DFT results

1. Co2GaW (P4/mmm): DFT (r2SCAN) V/N 13 Å³/atom
2. Pd5SbP (P4/mmm): DFT (r2SCAN) single-crystal elastic constant C11 215 GPa, single-crystal elastic constant C12 162 GPa, single-crystal elastic constant C13 125 GPa, single-crystal elastic constant C33 217 GPa, single-crystal elastic constant C44 35.0 GPa, single-crystal elastic constant C66 44.0 GPa